Simulation summary

At the LAK on r2SCAN geometries level, Ge:Sn (Fd-3m, [Sn] = 2.0×10²⁰ cm⁻³, 0.463% of Ge sites) (periodic neutral impurities, r2SCAN lattice of the undoped host, spin-orbit coupling neglected, conduction band minimum taken at the L point) (remark: not checked against measurements) shows a shift of the valence band edge on doping (aligned at the host's cores) of 0.006 eV, a spectral weight kept by the valence band edge of 100 %, a share of the valence band edge on Sn of 0.8 %, a shift of the conduction band edge on doping (aligned at the host's cores) of 0.006 eV, a spectral weight kept by the conduction band edge of 100 % and a share of the conduction band edge on Sn of 0.4 %. At the TASK on r2SCAN geometries level, heavily Al-doped In2O3 (Ia-3) with 1.56% substitution on the In sublattice (4.8×10²⁰ cm⁻³) (dopants: neutral and periodic, site neighbors: 6 O, lattice: undoped r2SCAN, site symmetry: -3, SOC: off) (remark: not checked against measurements; another form is close in energy, and other methods may prefer it) shows a shift of the valence band edge on doping (aligned at the host's cores) of 0.012 eV, a spectral weight kept by the valence band edge of 97 %, a share of the valence band edge on Al of 0.0 %, a shift of the conduction band edge on doping (aligned at the host's cores) of 0.012 eV, a spectral weight kept by the conduction band edge of 100 % and a share of the conduction band edge on Al of 0.3 %. According to TASK on r2SCAN+rVV10 geometries, 2H-WS2 (P63/mmc) with V on 12.5% of the W sites (2.3×10²¹ cm⁻³) (bulk layered crystal, periodic array of neutral dopants, at the undoped r2SCAN+rVV10 lattice, no spin-orbit coupling) (remark: not checked against measurements) has a shift of the valence band edge on doping (aligned at the host's cores) of 0.262 eV, a spectral weight kept by the valence band edge of 89 %, a share of the valence band edge on V of 26 %, a spin splitting of the valence band edge (minority minus majority) of 0.090 eV, a shift of the conduction band edge on doping (aligned at the host's cores) of 0.086 eV and a spectral weight kept by the conduction band edge of 95 %. At the TASK on r2SCAN geometries level, C2/m β-Ga2O3 with 8.33% Lu-for-Ga substitution (3.2×10²¹ dopants per cm³) (dopants: neutral and periodic, site neighbors: 6 O, lattice: undoped r2SCAN, SOC: off) (remark: not checked against measurements) shows a shift of the valence band edge on doping (aligned at the host's cores) of -0.059 eV, a spectral weight kept by the valence band edge of 93 %, a share of the valence band edge on Lu of 0.4 %, a shift of the conduction band edge on doping (aligned at the host's cores) of 0.245 eV, a spectral weight kept by the conduction band edge of 93 % and a share of the conduction band edge on Lu of 1.9 %. According to r2SCAN meta-GGA, ZnO (P63mc) with B on 2.78% of the Zn sites (1.2×10²¹ cm⁻³) (periodic array of neutral dopants, at the undoped r2SCAN lattice, no spin-orbit coupling) (remark: not checked against measurements) has a shift of the valence band edge on doping (aligned at the host's cores) of -0.043 eV, a spectral weight kept by the valence band edge of 85 %, a share of the valence band edge on B of 0.0 %, a shift of the conduction band edge on doping (aligned at the host's cores) of -0.092 eV, a spectral weight kept by the conduction band edge of 97 % and a share of the conduction band edge on B of 0.8 %. At the TASK on r2SCAN geometries level, GaN (hexagonal, P63mc) with 2.78% Be occupancy on the Ga site (1.2×10²¹ cm⁻³) (periodic neutral impurities, r2SCAN lattice of the undoped host, spin-orbit coupling neglected) (remark: not checked against measurements) shows a shift of the valence band edge on doping (aligned at the host's cores) of 0.075 eV, a spectral weight kept by the valence band edge of 96 %, a share of the valence band edge on Be of 0.4 %, a shift of the conduction band edge on doping (aligned at the host's cores) of 0.085 eV, a spectral weight kept by the conduction band edge of 99 % and a share of the conduction band edge on Be of 0.4 %. At the TASK on r2SCAN geometries level, GaN (hexagonal, P63mc) with 6.25% Be occupancy on the Ga site (2.7×10²¹ cm⁻³) (periodic neutral impurities, r2SCAN lattice of the undoped host, spin-orbit coupling neglected) (remark: not checked against measurements) shows a shift of the valence band edge on doping (aligned at the host's cores) of 0.148 eV, a spectral weight kept by the valence band edge of 92 %, a share of the valence band edge on Be of 0.8 %, a shift of the conduction band edge on doping (aligned at the host's cores) of 0.180 eV, a spectral weight kept by the conduction band edge of 99 % and a share of the conduction band edge on Be of 0.8 %. According to HSE06 on r2SCAN geometries, SnO2 (space group P42/mnm) with 3.12% of the Sn atoms replaced by Ti (8.6×10²⁰ cm⁻³) (periodic neutral impurities, r2SCAN lattice of the undoped host, spin-orbit coupling neglected) (remark: not checked against measurements) has a shift of the valence band edge on doping (aligned at the host's cores) of 0.034 eV, a spectral weight kept by the valence band edge of 98 %, a share of the valence band edge on Ti of 0.0 %, a shift of the conduction band edge on doping (aligned at the host's cores) of 0.107 eV, a spectral weight kept by the conduction band edge of 97 % and a share of the conduction band edge on Ti of 0.5 %. At the TASK on r2SCAN geometries level, C2/m β-Ga2O3 with 4.17% In-for-Ga substitution (1.6×10²¹ dopants per cm³) (ordered array of neutral impurities, 6 nearest-neighbor O, pure host's r2SCAN lattice, local symmetry Cs, spin-orbit coupling neglected) (remark: not checked against measurements) shows a shift of the valence band edge on doping (aligned at the host's cores) of -0.015 eV, a spectral weight kept by the valence band edge of 97 %, a share of the valence band edge on In of 0.5 %, a shift of the conduction band edge on doping (aligned at the host's cores) of 0.011 eV, a spectral weight kept by the conduction band edge of 99 % and a share of the conduction band edge on In of 2.9 %. According to TASK on r2SCAN geometries, InAs (F-43m) with Ge on 3.12% of the As sites (5.6×10²⁰ cm⁻³) (periodic array of neutral dopants, at the undoped r2SCAN+rVV10 lattice, no spin-orbit coupling) (remark: not checked against measurements) has a shift of the valence band edge on doping (aligned at the host's cores) of 0.121 eV, a spectral weight kept by the valence band edge of 93 %, a share of the valence band edge on Ge of 6.8 %, a shift of the conduction band edge on doping (aligned at the host's cores) of 0.080 eV, a spectral weight kept by the conduction band edge of 99 % and a share of the conduction band edge on Ge of 1.6 %. According to r2SCAN meta-GGA, crystalline InGaZnO4 (R3m) at a substitutional La doping level of 3.1×10²¹/cm³ (In-site fraction 25%) (gallium and zinc occupying different crystal layers, neutral dopant superlattice, r2SCAN cell parameters of the undoped host, SOC excluded) (remark: not checked against measurements) has a shift of the valence band edge on doping (aligned at the host's cores) of 0.001 eV, a spectral weight kept by the valence band edge of 96 %, a share of the valence band edge on La of 0.4 %, a shift of the conduction band edge on doping (aligned at the host's cores) of 0.327 eV, a spectral weight kept by the conduction band edge of 86 % and a share of the conduction band edge on La of 0.7 %. At the HSE06 on r2SCAN geometries level, Si3Ge (P-4m2) with Al on 12.5% of the Ge sites (1.5×10²¹ cm⁻³) (ordered alloy, periodic array of neutral dopants, at the undoped r2SCAN lattice, no spin-orbit coupling) (remark: not checked against measurements) shows a shift of the valence band edge on doping (aligned at the host's cores) of 0.181 eV, a spectral weight kept by the valence band edge of 95 %, a share of the valence band edge on Al of 4.2 %, a shift of the conduction band edge on doping (aligned at the host's cores) of 0.105 eV, a spectral weight kept by the conduction band edge of 90 % and a share of the conduction band edge on Al of 2.4 %.